Simulation summary

Formula, Symmetry, Functional, Remark, Result
BaHgGeTe4, Ama2, r2SCAN+rVV10, -, volume 36 Å³ per atom
monoclinic La18Mn8ZnSb36, C2, r2SCAN, the magnetic order is undecided, magnetization M 0.6 μB per atom